Calculated properties

HSE06+D3 gives AuNCO in P21/m a theoretical smallest direct gap of 3.998 eV.

DFT-LDA predicts that BaCo2C2 in I4/mmm has a density of states within about 0.2 eV of the Fermi level of 0.322 states/eV per atom.

r²SCAN predicts that B2CSe in I-42d has a theoretical smallest direct gap of 1.060 eV.

vdW-DF2 gives BaRaCaWO6 in F-43m a mean electron effective mass of 0.91 m_e.